Simulation summary

An O atom (bonded to 1 In, 1 Ga and 2 Zn; 3.02 Å from the defect) at interstitial H (charge -1; as H on metal; nearest metals Zn at 1.6 Å, Ga at 2.0 Å, Zn at 2.2 Å, Zn at 2.8 Å and Ga at 2.9 Å) in amorphous InGaZnO4 quenched at 3 K/ps was studied in r²SCAN (remark: not checked against measurements; a learned potential made the glass; usually not the lowest form at this charge; without the cell's charged background, about 0.2 eV higher per unit of positive charge; with the core hole its sign may differ), where its initial-state O 1s binding-energy shift (relative to its element's mean in the defect-free film) equals 0.14 eV and its initial-state O 1s binding-energy shift (relative to the same atom without the defect) equals 0.12 eV.